DFT results

[r2SCAN+rVV10] rubidium lead chloride (RbPbCl3) (I4mm): density = 3.63 g/cm³, cohesive energy = 3.24 eV/atom
[DFT (r2SCAN)] Co4Sn5 intermetallic (C2/m): density = 8.69 g/cm³, energy above competing phases = 77 meV/atom, cohesive energy = 3.84 eV/atom, states at Fermi level = 0.52 per eV per atom
[r2SCAN+rVV10] platinum chromium oxide (Pt2CrO7) (P63mc): density = 6.74 g/cm³, energy above competing phases = 217 meV/atom, cohesive energy = 4.46 eV/atom
[r2SCAN+rVV10] LiAlHO (P-3m1): density = 2.42 g/cm³, energy above competing phases = 46 meV/atom, cohesive energy = 4.25 eV/atom, states at Fermi level = 0.00 per eV per atom
[DFT-PBEsol] Nb8V10Sn5SbH2 (Pmmm): density = 8.19 g/cm³, energy above competing phases = 89 meV/atom, states at Fermi level = 0.89 per eV per atom
[r2SCAN+rVV10] Ga2Ge3Bi5 (I4/mmm): density = 9.00 g/cm³, energy above competing phases = 210 meV/atom, cohesive energy = 2.89 eV/atom, states at Fermi level = 0.53 per eV per atom
[r2SCAN+rVV10] ZnIn2SnSb4 (Pc): density = 5.70 g/cm³, energy above competing phases = 13 meV/atom, cohesive energy = 2.83 eV/atom
[DFT (r2SCAN)] TmSc3O6 (C2): density = 5.35 g/cm³, energy above competing phases = 14 meV/atom
[DFT (r2SCAN)] lutetium molybdenum germanide (LuMoGe) (I4/mmm): density = 10.14 g/cm³, energy above competing phases = 62 meV/atom, cohesive energy = 5.15 eV/atom, states at Fermi level = 0.65 per eV per atom
[DFT (r2SCAN)] rhodium palladium silicide (Rh2PdSi3) (P21/c): density = 7.79 g/cm³, energy above competing phases = -7 meV/atom, states at Fermi level = 0.18 per eV per atom
[DFT (r2SCAN)] Ag3InGeO5 (P-1): density = 7.22 g/cm³, energy above competing phases = 70 meV/atom, cohesive energy = 3.93 eV/atom, states at Fermi level = 0.03 per eV per atom
[r2SCAN+U] FeScTaO5 (P-1): density = 6.33 g/cm³, energy above competing phases = 21 meV/atom
[r2SCAN+U+rVV10] titanium fluoride (TiF4) (P-421m): density = 3.37 g/cm³ [measured: TiF4 (Pnma): density 2.798 g/cm³ (293.7 K)]
[r2SCAN+U+rVV10] titanium oxide (TiO2) (Pmmn): density = 4.03 g/cm³ [measured: TiO2 (rutile, P42/mnm): density 4.1 g/cm³ (powder)]
[r2SCAN+rVV10] yttrium titanium tin oxide (Y2TiSnO6) (P21/m): density = 5.18 g/cm³, energy above competing phases = 36 meV/atom, cohesive energy = 6.72 eV/atom
[r2SCAN+rVV10] Al3CO2 (P3): density = 3.34 g/cm³, energy above competing phases = 122 meV/atom, cohesive energy = 5.94 eV/atom, states at Fermi level = 0.07 per eV per atom
[r2SCAN+U+rVV10] Mg2MnSnO6 (R-3): density = 5.08 g/cm³, energy above competing phases = 38 meV/atom
[DFT (r2SCAN)] barium tungsten indium phosphide (Ba3WInP4) (I4/mcm): density = 5.32 g/cm³, energy above competing phases = 284 meV/atom, cohesive energy = 4.04 eV/atom, states at Fermi level = 0.58 per eV per atom
[DFT (r2SCAN)] TaFe2Rh intermetallic (P4/mmm): density = 12.01 g/cm³, energy above competing phases = 20 meV/atom, cohesive energy = 5.93 eV/atom, states at Fermi level = 0.68 per eV per atom
[DFT (r2SCAN)] tantalum silicide (Ta4Si) (P-1): density = 14.41 g/cm³, energy above competing phases = 118 meV/atom, cohesive energy = 7.57 eV/atom, states at Fermi level = 0.58 per eV per atom
[DFT (r2SCAN)] zinc aluminum silicide (ZnAl2Si2) (Cmcm): density = 3.30 g/cm³, energy above competing phases = 50 meV/atom, cohesive energy = 3.55 eV/atom, states at Fermi level = 0.21 per eV per atom
[DFT (r2SCAN)] rhodium titanium nitride (RhTi4N3) (R-3m): density = 6.41 g/cm³, energy above competing phases = 68 meV/atom, cohesive energy = 6.42 eV/atom, states at Fermi level = 0.49 per eV per atom
[DFT (r2SCAN)] ScW2Ge (P-1): density = 11.51 g/cm³, energy above competing phases = 52 meV/atom, cohesive energy = 6.36 eV/atom, states at Fermi level = 0.44 per eV per atom
[r2SCAN+rVV10] platinum rhodium selenide (PtRh2Se5) (P21/c): density = 8.67 g/cm³, energy above competing phases = 106 meV/atom, cohesive energy = 4.30 eV/atom, states at Fermi level = 0.34 per eV per atom